First-principles data

formula & space group & system & functional & remark & result \\
\hline
carbon & Fd$\bar{3}$m, #227 & substitutional antimony impurity (Sb$_\text{C}$), charge +1 & HSE06 (partly with r2SCAN force constants) + T-matrix & not checked against measurements; from a small supercell, whose images affect the defect strongly & resonance frequency for phonon scattering 6.6 THz \\
rutile TiO$_{2}$ with 1 Ti replaced by Te in a supercell of 8 formula units & - & stress-free, space group Cm & PBEsol & not checked against measurements & lowest Γ-point optical phonon frequency (24-atom cell, no LO-TO splitting) 44 cm⁻¹; highest zone-centre optical phonon frequency in the 24-atom cell without LO-TO splitting 772 cm⁻¹ \\
dried amorphous SiO2, with strained, exposed Si and 1.4 free OH per nm² & - & reaction GeH4 → GeH3* + H* (with the H going to the surface's O, opening one of the surface's Si-O bonds), 1.45 nm² cell, gas at 10 Pa & transition-state theory on HSE06-D3(BJ)//r2SCAN+rVV10 & r2SCAN+rVV10 missed its lab check on sticking probabilities; one patch of a glass that a learned potential made; the slab has a lower form & log10 of net reaction events per site per second at 150 °C, disregarding competing reactions -9.1; log10 of net reaction events per site per second at 250 °C, disregarding competing reactions -7.0; log10 of net reaction events per site per second at 350 °C, disregarding competing reactions -5.5; log10 of net reaction events per site per second at 450 °C, disregarding competing reactions -4.4 \\
polar orthorhombic (Pca21) Hf0.5Zr0.5O2 with Ba on 3.12% of the cation sites and compensating vacancies on 1.56% of the O sites & - & (001) film at +2% biaxial strain, one quasi-random Zr16Hf15BaO63 cell, single domain, axis 1 the long one and 3 along the polarization as counted from fluorite & LDA & not checked against measurements & stiffness coefficient C11 302 GPa; stiffness coefficient C22 349 GPa; stiffness coefficient C33 333 GPa; stiffness coefficient C23 108 GPa; stiffness coefficient C13 93 GPa; stiffness coefficient C12 98 GPa \\
gaseous ZnH(OSiMe3) & - & - & PBE0-D3(BJ) & - & Zn-H bond length (central atom to ligand) 1.492 angstrom; Zn-O bond length (central atom to ligand) 1.748 angstrom; partial charge on the central Zn from IAO population analysis 1.21 e; net atomic charge of the central zinc atom by Bader partitioning 0.96 e \\
hydrogen abstraction from NH$_{3}$* by hfac* yielding NH$_{2}$* and Hhfac* on the (0001) face of ruthenium & - & Hhfac: hexafluoroacetylacetone (enol), hfac: hexafluoroacetylacetonate & optB88-vdW//rev-vdW-DF2 & not checked against measurements & reaction energy at infinite separation of the adsorbed species 0.31 eV \\
wurtzite gallium(III) nitride & - & tin–vacancy defect pair (Sn$_\text{Ga}$–Vac$_\text{N}$), charge +2 & r2SCAN & such values missed their lab check, which had only other elements & Ga 2p core-electron binding energy shift ΔCEBE referenced to defect-free bulk (initial-state model, mean of 2 atoms at a distance of 2.5 Å from the defect centre) 1.55 eV; initial-state Ga 2p core-level binding energy shift relative to the pristine crystal for an atom 2.6 Å from the defect center 1.58 eV; initial-state Ga 2p core-level binding energy shift relative to the pristine crystal for an atom 3.1 Å from the defect center 0.78 eV \\
pseudomorphic titanium on hafnium (0001) & - & 1 monolayer & r2SCAN+rVV10 & the slab's magnetism may be an artefact & electron work function 3.90 eV; shortest bond from the contact layer to a substrate Hf atom 2.90 angstrom; absolute Hirshfeld spin moment per atom of the top layer 1.30 μ_B; surface-layer d-band centre with respect to the Fermi level 1.04 eV \\
hydrogenated amorphous silicon nitride (SiN:H) with 20% H (modelled as Si44N62H26) & - & one triplet O2 molecule, at one cell's bottleneck, in a ring of 8 Si and 8 N atoms, centred 1.37 Å from the nearest atom of the undisturbed glass, closest contact O to H 1.90 Å & r2SCAN+rVV10 & the glass is a bond-switching model; the search can miss sites where the gas takes an electron or reacts; for the intact gas, which may also react with the glass & distance covered in the barrier-crossing hop 4.9 angstrom; maximum net displacement of a glass atom in the jump over the barrier 0.4 angstrom; E$_{TS}$ − E(shallower site) for that single hop at coarser settings 0.96 eV; energy barrier for that single jump from its lower-energy side at coarser settings 1.59 eV \\
wurtzite GaN with La on 16.7% of the cation sites & - & (0001) film at -3% biaxial strain, one quasi-random Ga40La8N48 cell, lowest unconstrained path found for polarization reversal in 48 formula units & r2SCAN & not checked against measurements & ΔE$_{sw}$ (switching barrier) 70.3 meV per formula unit \\
monoclinic hafnium dioxide & P2$_{1}$/c, #14 & carbon interstitial defect (C$_\text{i}$), net spin 0 μB at charge +4 and 1 μB at charge +3, in a metastable form at charge +3 & HISS & one charge is never the lowest (negative U) & offset ΔQ of the potential energy curve minima for charge states +4 and +3 3.28 amu^½ Å; maximum ionic displacement between the +4 and +3 charge states 0.17 angstrom \\
interstitial O in amorphous In-Ga oxide (In:Ga = 1:2) & - & at a site where it rests at charge 0 as a peroxide ion, with O bonded to Ga at 1.88 Å, Ga at 2.12 Å, and O bonded to Ga at 2.00 Å, Ga at 2.01 Å, Fermi level at the conduction band minimum, against ½O2 & HISS & a learned potential made the glass; not checked against measurements, and a related check on crystals missed; one site in one model; includes a lasting rearrangement of the glass & formation energy of the defect in the -2 charge state -2.82 eV \\
surface reaction TaCl$_{5}$* + AlH$_{3}$* ⟶ AlH$_{3}$Cl* + TaCl$_{4}$* on the Al-terminated Al$_{3}$Ta(110) slab & - & - & harmonic transition-state theory on rev-vdW-DF2 & this method missed its lab check on barriers; the program warned about an electronic state & log10 of the reverse rate coefficient in s⁻¹ per surface site at 300 °C, for unit coverages of the reacting species -0.4 \\
(0001) face of beta-Si$_{3}$N$_{4}$ carrying 6.0 NH$_{2}$ sites and 6.0 NH sites per nm² & - & band of the antisymmetric N-H stretch of weakly hydrogen-bonded NH2 bonded to Si (4 modes per cell) at the reacting site before the step N-MoF5* + N2H4 → N-MoF4(NHNH2)* + HF (earlier: MoF6 binds at N-H and loses F as HF; one surface proton had also moved), 1.5 nm² cell & rev-vdW-DF2 & - & average bond length for the stretching mode 1.019 angstrom \\
clean (111) surface of bixbyite In$_{2}$O$_{3}$ & - & ligand transfer O* + SOCl2 → O-SOCl* + Cl*, which hands Cl to a top In atom (originally bonded to 5 O), 1.78 nm² cell & r2SCAN+rVV10 & - & r(Cl-In) at the TS, bond formed 2.58 angstrom; r(S-O) at the TS, bond formed 2.08 angstrom; sulfur-chlorine distance in the transition-state geometry, for the bond that breaks 2.69 angstrom; minimum possible magnitude of the TS imaginary frequency 133 cm⁻¹ \\
diamond cubic elemental silicon & - & carbon–hydrogen defect pair (C$_\text{Si}$–H$_\text{i}$), charge +1, C3v symmetry & HSE06 at r2SCAN's lattice & - & C-H bond distance at the defect in the 64-site cell 1.111 angstrom \\
aqueous-phase [Ga(C$_{2}$H$_{3}$O$_{2}$)$_{2}$(H$_{2}$O)$_{4}$]+ & - & octahedral, singlet, ligand bound by 2 carboxyl O; ligand, in any protonation state: acetate & B3LYP-D4/C-PCM with 12 explicit outer waters & - & d$_{av}$(Ga–O_carboxyl) 1.974 angstrom; average Ga–OH₂ bond length 2.009 angstrom; hydrogen-bond number N$_{HB}$ (donor: solute, acceptor: outer waters) 6; number of hydrogen bonds accepted from outer-sphere water molecules 3 \\
monoclinic HfO$_{2}$ (P21/c) alloyed with La and P at 9.38% and 9.38% of the metal sites, respectively & - & stress-free, one quasi-random Hf26La3P3O64 cell & r2SCAN+rVV10 & - & calculated density 8.979 g/cm³; effective polar phonon wavenumber 313 cm⁻¹ \\
substitutional fluorine impurity (F_O) in an amorphous oxide of Ga and Zn in the atomic ratio 2:1 & - & charge +1, as a fluoride ion, with F bonded to Ga at 1.91 Å, Ga at 2.00 Å, Zn at 2.43 Å & r2SCAN & a learned potential made the glass & wavenumber of the highest harmonic normal mode of the defect in a frozen host 453 cm⁻¹; Bader charge of that F -0.79 e \\
Ne + Ag system (two neutral atoms in free space) & - & lowest electronic state found, classical scattering by the repulsive part of the potential, by centre-of-mass energy & scalar-relativistic CCSD(T) & not checked against measurements & transport cross-section σ$_{tr}$ at E = 100 eV 3.32 Å²; transport cross-section σ$_{tr}$ at E = 300 eV 1.94 Å²; transport cross-section σ$_{tr}$ at E = 1000 eV 0.961 Å²; transport cross-section σ$_{tr}$ at E = 3000 eV 0.451 Å² \\
XeF$_{2}$ adsorbed on clean Ge(100)-(2×2), primitive cell, buckled dimers & - & coverage 0.78 per nm², reacted: split into Xe (unbound) and 2 × F (on Ge), 2 Xe-F bonds opened & HSE06-D3//r2SCAN+rVV10 & the same calculation in r2SCAN+rVV10 missed its lab check & adsorption energy of the reacted state relative to the gas-phase molecule (negative if exothermic) -6.26 eV \\
In-Zn-O in the amorphous phase (In:Zn at. ratio 1:3) & - & O atom (bonded to 1 In and 3 Zn at 1.96 to 2.07 Å), defect-free, quenched sample 4 & HSE06 on r2SCAN geometries & such values missed their lab check; a learned potential made the glass & ¹⁷O quadrupole coupling C_Q (eQV_zz/h) 2.54 MHz \\
aqueous cleavage of the In-N bond of [In(OH)3-NH2]⁻ (a cluster model of InN in an alkali) by F⁻ & - & 3 further explicit waters, etchant at 1 mol/L, a path on which the metal first binds the new group & ωB97M-V/SMD//B3LYP-D4 & this method missed its lab check; the change with temperature is unreliable; continuum solvation is poor at so high a charge; the metal has fewer neighbors than in many solids, so may react far more easily than its film; the metal may hold too few waters; ωB97M-V's barriers on metals are below measured ones & Gibbs free energy of activation ΔG‡ at 80 °C for the greatest climb from the reactants or any previously reached minimum 27.0 kJ mol⁻¹; log10 of the per-bond transition state theory rate in s⁻¹ at 80 °C in 1 M etchant 8.9 \\
Mg_Ga defect near the interface between amorphous Al$_{2}$O$_{3}$ and the amorphous InGaZnO$_{4}$ beneath it & - & 2.3 Å into the amorphous InGaZnO4 from interface 1 & HISS & one site in one model; includes a wider rearrangement of the stack; the same calculation in HSE06 missed its lab check & +1/-1 CTL referenced to the VBM of amorphous InGaZnO$_{4}$ 2.19 eV \\